| crystal | symmetry | case | lab value | theory | remark | result |
|---|---|---|---|---|---|---|
| YScIn2N4 | P2/m, no. 10 | - | - | DFT-PBEsol | - | formation energy -0.89 eV per atom |
| VP | P-6m2, no. 187 | - | VP (NiAs type, P63/mmc): density 4.7 g/cm³ (298 K) | DFT-r2SCAN | - | lattice constant a 3.121 Å; lattice constant c 3.141 Å; density 5.131 g/cm³; mean distance to the nearest neighbour 2.391 Å; mean distance from V to its 6 nearest neighbours 2.391 Å |
| NaMgAsO4 | I-4, no. 82 | external pressure of 5 GPa | - | DFT (LDA) | - | volume 13.3 Å³ per atom |
| LaMg | Cmcm, no. 63 | - | LaMg (Pm-3m): band gap 0 eV (a metal, no gap) | LAK | - | calculated band gap 0.00 eV |
| Ba5Sb2OTe | P4/mmm, no. 123 | - | - | DFT-PBEsol | - | volume 37.1 Å³ per atom |
| K4SSe | R-3m | - | - | EV93 | - | mean electron effective mass 0.39 electron masses |
| LaIrAu | P-6m2 | - | - | PET-OMat-S (machine-learned potential) | doubtful: the cell is unstable against strain in DFT | elastic constant C11 131.7 GPa; elastic constant C12 162.1 GPa; elastic constant C13 68.35 GPa; elastic constant C33 107.7 GPa; elastic constant C44 20.38 GPa |
| Rb2Cd2F4BrCl | I4mm, no. 107 | - | - | r²SCAN+D4 | - | mean electronic relative permittivity 2.456; long-wavelength refractive index (mean over directions) 1.567; birefringence (extraordinary less ordinary index) 0.054 |
| Sr3Al2O6 | I4/mmm, no. 139 | (001) plane strained biaxially by +1.6%, remaining dimensions unchanged | - | DFT-r2SCAN | - | energy relative to the unstrained cell 6.626 meV/atom; mean in-plane stress, positive in tension 5.255 GPa |
| Ni5In | Cmmm, no. 65 | - | - | DFT-PBEsol | - | density of states within about 0.2 eV of the Fermi level 1.356 states/eV per atom; spin polarisation near the Fermi level -50.66 %; shear modulus (Hill average) 75.04 GPa; Young's modulus (Hill average) 199.2 GPa; largest spin moment on one atom 0.321 μB; Poisson's ratio (Hill average) 0.328 |
| CoPt8 | I4/mmm | - | - | DFT (LDA) | - | net magnetic moment 0.40 μB per atom |
| HgCd3S2Se2 | Pmm2, no. 25 | - | - | evGW@r²SCAN | - | calculated smallest direct gap 1.199 eV |
| Cd3HgS3Te | Cm, no. 8 | - | - | DFT-HSE06 | - | density 5.680 g/cm³; mean distance to the nearest neighbour 2.590 Å; lattice constant a 15.83 Å; lattice constant b 4.297 Å; lattice constant c 7.399 Å; β of the conventional cell 117.8 ° |
| α-Al4SiC4 | - | +1.5% uniaxial deformation along [11-20] | - | r²SCAN+D3(BJ)-ATM | - | energy relative to the unstrained cell 2.608 meV/atom; uniaxial stress, positive in tension 4.965 GPa |
| ordered In0.5Ga0.5Bi | P3m1, no. 156 | - | - | DFT-HSE06 | without LO-TO splitting | highest zone-center phonon frequency 181 cm⁻¹ |
| Sr2GaSi | C2 | - | - | DFT-PBEsol | - | volume 28.4 Å³ per atom |
| Cu2SnSiO6 | Pmm2, no. 25 | - | - | PBEsol+SOC | not the ground state | net magnetic moment 0.20 μB per atom |
| MgHg2Se3 | Cmc21, no. 36 | - | - | PET-OMAD-S (machine-learned potential) | - | bulk modulus 48 GPa |
| TiMoCN | P31m, no. 157 | - | - | DFT-HSE06 | - | density of states within about 0.4 eV of the Fermi level 0.355 states/eV per atom |
| Ag4Al4S5O3 | P1, no. 1 | - | - | TASK | - | mean electron effective mass 0.36 electron masses |
| PtAg3 | Pm-3m, no. 221 | +2% uniaxial deformation along [111] | - | DFT-HSE06 | doubtful: differences from other cells or methods may come from unequal k-meshes, smearings or other settings | lowest optical phonon at the zone centre (negative if imaginary) 105.6 cm⁻¹ |
| HfMnGe | P-62m, no. 189 | - | - | DFT-HSE06 | - | density of states within about 0.4 eV of the Fermi level 0.259 states/eV per atom; spin polarisation near the Fermi level -42.65 %; largest spin moment on one atom 3.881 μB |
| BaPbGa2Al2Se8 | P422 | - | - | rVV10 | doubtful: it includes the strain energy of another functional's geometry | formation energy -0.91 eV per atom |
| RbZnBiF6 | P312, no. 149 | - | - | DFT-PBEsol | without LO-TO splitting | highest zone-center phonon frequency 426 cm⁻¹ |